DFT results

The band of the O-H stretch of weakly hydrogen-bonded OH bonded to Si (one mode per cell) at the reacting site before the step O-SiMe3* + SiH2Cl2 → O-SiH2Cl* + SiMe3Cl (earlier: SiMe3(NMe2) binds at O-H and loses NMe2 as HNMe2) on α-cristobalite SiO2(101) with 4.9 single silanols per nm² (1.6 nm² cell) was studied in PBEsol (remark: not checked against measurements), where its infrared intensity (per cell, field normal to the surface) equals 16 km/mol.